B2 nickel monoaluminide, (111) biaxial strain, ε = +1.6%
functional: PET-OMat-S (machine-learned potential)
total energy per atom referenced to zero strain: 6.561 meV atom⁻¹
average in-plane stress (tensile positive): 5.331 GPa

Ru3Rh (P-6m2), -1.5% biaxial strain in the (0001) plane, other dimensions held
functional: PET-MAD-S 1.6 (machine-learned potential)
total energy per atom referenced to zero strain: 12.58 meV atom⁻¹
average in-plane stress (tensile positive): -10.32 GPa

Ga₂AlBAs₄ (P3m1, no. 156), -4.5% uniaxial deformation along [1-100], cell otherwise fixed
functional: DFT (PBEsol)
total energy per atom referenced to zero strain: 18.92 meV atom⁻¹
uniaxial tensile stress (negative in compression): -6.884 GPa

WMn (Cmmm, no. 65), +3.38% shear, axes [100] and [001]
functional: MACE-MPA-0 (machine-learned potential)
total energy per atom referenced to zero strain: 5.818 meV atom⁻¹
τ: 3.961 GPa

ordered Ba₀.₅Sr₀.₅ZrO₃ (Pmm2, no. 25), +1.5% uniaxial strain parallel to [001]
functional: rigid-ion Morse (force field)
remark: doubtful
total energy per atom referenced to zero strain: 3.443 meV atom⁻¹
uniaxial tensile stress (negative in compression): 4.909 GPa

Ti₂N₂O (Cc, no. 9), -3.6% biaxial strain in (001), no Poisson relaxation
functional: PET-OMat-S (machine-learned potential)
total energy per atom referenced to zero strain: 51.91 meV atom⁻¹
average in-plane stress (tensile positive): -23.72 GPa

LuScSi₂O₇ (C2, no. 5), (010) biaxial strain, ε = -1.6%
functional: MACE-MPA-0 (machine-learned potential)
total energy per atom referenced to zero strain: 5.168 meV atom⁻¹
average in-plane stress (tensile positive): -4.228 GPa

WO₃ (tungsten trioxide) (Cmcm, no. 63), (010) biaxial strain, ε = +0.8%
functional: vdW-DF-cx
total energy per atom referenced to zero strain: 1.857 meV atom⁻¹
average in-plane stress (tensile positive): 2.623 GPa

2H-molybdenum ditelluride (P6₃/mmc, no. 194), +2% biaxial strain in (0001), no Poisson relaxation
functional: DFT-LDA
total energy per atom referenced to zero strain: 10.30 meV atom⁻¹
average in-plane stress (tensile positive): 3.199 GPa

Ta₄WVC₆ (P3m1, no. 156), (0001) biaxial strain, ε = -3.6%
functional: PET-MAD-S 1.6 (machine-learned potential)
total energy per atom referenced to zero strain: 38.75 meV atom⁻¹
average in-plane stress (tensile positive): -17.58 GPa

NaInSe2 (R-3m), +2.4% uniaxial strain along [1-100]
functional: revPBE+D3(BJ)
total energy per atom referenced to zero strain: 3.190 meV atom⁻¹
uniaxial tensile stress (negative in compression): 1.797 GPa

ordered Ge₁.₅Si₁.₅N₄ (C2, no. 5), +1.2% uniaxial strain parallel to [001]
functional: PET-OMat-S+D3(BJ) (machine-learned potential)
total energy per atom referenced to zero strain: 0.989 meV atom⁻¹
uniaxial tensile stress (negative in compression): 2.507 GPa